Computed values

We ran mBJ on Al₅AsGaSb₅ [Pm] and found that its mean electron mass is 0.14 electron masses. We ran LDA on AlGa₂InS₆ [R3] and found that its mean electron mass is 0.12 electron masses. When a 2D form of Al₂SeTe [R3m] (1 ML) is calculated with PBE+D3(BJ), the mean electron mass is 0.45 electron masses. When Ga₂In₃P₅ [I4̄m2] is calculated with PBE+D3, the mean electron mass is 0.06 electron masses. We ran PBE on BaPb2Ti3O9 [P3m1] (remark: doubtful) and found that its mean electron mass is 1.44 electron masses. When Ge3Sn3N8 [P-6] is calculated with PBEsol, the mean electron mass is 0.16 electron masses. We ran PBEsol on AlAs₃GaIn [P1] and found that its mean electron mass is 0.04 electron masses. When a 2D form of Bi₄GeSnTe₈ [C2/m] (1 ML) is calculated with rev-vdW-DF2, the mean electron mass is 0.10 electron masses. When In3GaAlP5 [Imm2] is calculated with rev-vdW-DF2, the mean electron mass is 0.10 electron masses. When InGaAl2O6 [Cm] is calculated with PBE, the mean electron mass is 0.30 electron masses. When Al₅GaN₆ [P31m] is calculated with r²SCAN, the mean electron mass is 0.30 electron masses. When Ba₂BiCl₂O₄Sb [Amm2] is calculated with r²SCAN, the mean electron mass is 0.79 electron masses. We ran PBE on SeTeZn₂ [P3m1] and found that its mean electron mass is 0.08 electron masses. When Al₅Ga₃In₂Sb₁₀ [Pm] is calculated with PBEsol (remark: doubtful: the gap is so narrow that the bands may be inverted), the mean electron mass is 0.12 electron masses. When In4Al2B2SbAs7 [Amm2] is calculated with r²SCAN, the mean electron mass is 0.07 electron masses. When Sn2Pt2S7Se [Cm] is calculated with PBE+D3(BJ), the mean electron mass is 0.45 electron masses. When Li2BaCaH6 [Fm-3m] is calculated with LDA, the mean electron mass is 0.40 electron masses. When Cd₃Mg₂O₆Zn [Cm] is calculated with PBE+D3, the mean electron mass is 0.16 electron masses. When AlN₃Sc₂ [Immm] is calculated with LDA (remark: doubtful), the mean electron mass is 0.30 electron masses. When CCa₄I₂Te [C2/m] is calculated with PBEsol, the mean electron mass is 0.50 electron masses. When As₂Ga₆In₆P₉Sb [Pm] is calculated with PBE+D3(BJ), the mean electron mass is 0.06 electron masses. When CrNa₄O₈S [Amm2] is calculated with PBEsol (remark: doubtful), the mean electron mass is 4.12 electron masses. We ran PBE+D3(BJ) on GeSSe [Ima2] and found that its mean electron mass is 0.50 electron masses. When a 2D form of HfPtSSe₃ [Pm] (2-layer stack) is calculated with LDA (remark: doubtful), the mean electron mass is 0.49 electron masses. When a 2D form of orthorhombic germanium monosulfide (1 ML) is calculated with vdW-DF-C09 (remark: doubtful: it relaxed to a cell whose proportions differ from the given one's by over 8%), the mean electron mass is 0.18 electron masses. When C₂SiTi [P6₃mc] is calculated with PBEsol, the mean electron mass is 0.36 electron masses. We ran AM05 on CdO₇V₂Zn [C2] and found that its mean electron mass is 1.77 electron masses. When GeHfO₈SnZr [Pm] is calculated with PBE, the mean electron mass is 0.36 electron masses. We ran PBEsol on a 2D form of boron nitride [P6̄m2] (2-layer stack) and found that its mean electron mass is 0.50 electron masses. When Ca2CrMoO8 [I-4m2] is calculated with PBEsol+U (remark: doubtful), the mean electron mass is 1.63 electron masses. When a 2D form of α-tin selenide [Pnma] (1 ML) is calculated with LDA (remark: doubtful), the mean electron mass is 0.12 electron masses. We ran PBE+D3(BJ) on Ga₂SeTe [Cm] and found that its mean electron mass is 0.16 electron masses.